DFT results

According to r2SCAN+rVV10, monoclinic In2P2S6 in Pc has a mean atoms-in-molecules (AIM) charge on In of 1.07 e, a mean atoms-in-molecules (AIM) charge on P of 1.30 e and a mean atoms-in-molecules (AIM) charge on S of -0.79 e. At the r2SCAN level, trigonal CaNbSbO6 in P-31c shows a mean atoms-in-molecules (AIM) charge on Ca of 1.69 e, a mean atoms-in-molecules (AIM) charge on Nb of 2.88 e, a mean atoms-in-molecules (AIM) charge on Sb of 3.07 e and a mean atoms-in-molecules (AIM) charge on O of -1.27 e.